Calculated properties

formula	space group	system	method	result
rhombohedral Cd2Mg3S2Te3	R3m, no. 160	under biaxial strain of +2% in the (0001) plane	DFT (r2SCAN)	total energy per atom referenced to zero strain 5.696 meV/atom; average in-plane normal stress (+ tensile, − compressive) 1.490 GPa
rhombohedral titanium nitride bromide	R-3m, no. 166	[11-20] axis strained uniaxially by -1%	MACE-MPA-0+D3(BJ) (machine-learned potential)	total energy per atom referenced to zero strain 0.512 meV/atom; uniaxial stress (tension positive) -0.987 GPa
rhombohedral Ba2SrH3O3Br3	R3, no. 146	[11-20] axis strained uniaxially by +1%	DFT-PBEsol	total energy per atom referenced to zero strain 0.228 meV/atom; uniaxial stress (tension positive) 0.359 GPa
fluorite ceria	-	under biaxial strain of -4.5% in the (110) plane	revTPSS	total energy per atom referenced to zero strain 54.44 meV/atom; average in-plane normal stress (+ tensile, − compressive) -14.74 GPa